compound; space group; case; functional; result; experimental value
SnZrS2Te2; -; ultrathin sheet; DFT (PBE); "cell length a 3.827 angstrom; unit-cell edge length b 6.914 angstrom; average nearest-neighbour interatomic distance 2.682 angstrom; distance between the outermost atomic planes 3.325 angstrom; smallest first-neighbour distance of sulfur 2.497 angstrom; maximum distance from S to its first-shell neighbors 2.796 angstrom"; -
h-BN; P63/mmc; +1.5% biaxial strain in the (0001) plane; rev-vdW-DF2; "cell length a 2.550 angstrom; c lattice constant 6.584 angstrom; density ρ 2.222 g/cc; average nearest-neighbour interatomic distance 1.472 angstrom; smallest first-neighbour distance of boron 1.472 angstrom; maximum distance from B to its first-shell neighbors 1.472 angstrom"; "unstrained BN (hexagonal, P63/mmc): density 2.2 g/cm³; unstrained BN (hexagonal, graphite-like, P63/mmc): a = 2.504, c = 6.674 Å"